DFT results

r2SCAN+rVV10 with HSE06 band edges predicts that P63/mmc Ti(0001) on Fm-3m MgO(100), fit 2 (remark: this method failed a lab check: a barrier's change between two metals on one substrate) has a Schottky barrier to the conduction band of 1.88 eV and a Schottky barrier to the valence band of 4.81 eV.

r2SCAN with HSE06 band edges gives the C49-TiSi2/GaSb(110) metal-semiconductor junction (remark: this method failed a lab check: a barrier's change between two contacts on one III–V crystal; this method failed a lab check: a barrier's change between two nitrides or other such compounds on Si or Ge) a Schottky barrier to the conduction band of 0.216 eV and a Schottky barrier to the valence band of 0.321 eV.

r2SCAN+rVV10 with HSE06 band edges gives Co(0001)/SiO2(001) (α-cristobalite type) a Schottky barrier to the conduction band of 3.42 eV.

r2SCAN with hybrid band edges predicts that amorphous Al0.7Si0.3O0.37N0.86 on 4H-SiC (remark: a learned potential made the glass; this method failed a lab check: barrier for electrons) has a CBM of Al0.7Si0.3O0.37N0.86 relative to 4H-SiC of 0.912 eV.